Calculated properties

We ran GGA-PBEsol on InCuS (space group R-3m) (remark: doubtful: the average over energy may be far from the value at the Fermi level itself, and can even change the other way) and found that its average DOS within approximately ±0.4 eV of the Fermi level is 0.262 states/eV per atom.

When MgLi2GeS4 (space group I-42m) is calculated with r²SCAN-L, the conduction-band effective mass is 0.64 m₀.

When RbHg2InTe4 (space group I222) is calculated with GGA-PBEsol, the conduction-band effective mass is 0.23 m₀.

When TiVCr2N4 (space group Pmm2) (at 4.5 GPa) is calculated with mBEEF, the average DOS within approximately ±0.2 eV of the Fermi level is 0.420 states/eV per atom, the spin polarization near the Fermi level is 39.43 % and the maximum local spin moment is 2.797 μB.

When Rb2CaCl2Br2 (space group I4/mmm) is calculated with r2SCAN meta-GGA, the ΔH_f is -2.38 eV per atom.

We ran r2SCAN meta-GGA on InAl3NAs3 (space group Pmm2) and found that its shear sound speed (polycrystalline) is 3.167 km s⁻¹ and its Debye temperature Θ_D from the average sound velocity is 387.1 K.

When WMoP2Sb2 (space group Cm) (+2.4% (001) biaxial strain, out-of-plane dimension fixed) is calculated with MACE-MPA-0 (machine-learned potential), the strain energy is 18.42 meV per atom and the mean in-plane stress σ_∥ (positive = tensile) is 6.515 GPa.

When TiCuB (space group Cmcm) is calculated with r2SCAN meta-GGA, the average DOS within approximately ±0.2 eV of the Fermi level is 0.342 states/eV per atom and the energy per atom referenced to the P-3m1 structure is -174.2 meV per atom.